First-principles data

Vacancy-mediated migration of Rh in TiSi (space group Pnma) (replacing titanium, paired with a titanium vacancy, axes b < c < a, rich limits from the pure elements or spontaneous vacancy formation, competing compounds not considered) was studied in DFT-r2SCAN (remark: this method missed its lab check; diffusion in real samples may be far faster), where its activation energy of diffusion with equilibrium vacancies, Ti-rich equals 6.21 eV and its activation energy of diffusion with equilibrium vacancies, Si-rich equals 4.60 eV.